DFT results

AlBAs₂(112̄0) surface (R3m), 7.4-Å-thick slab
functional: PBE0@PBE
theoretical band gap Eg: 1.99 eV

4H-ZnS (P6₃mc)
functional: PBE
theoretical band gap Eg: 2.05 eV
expt.: band gap = 3.85 eV (4H)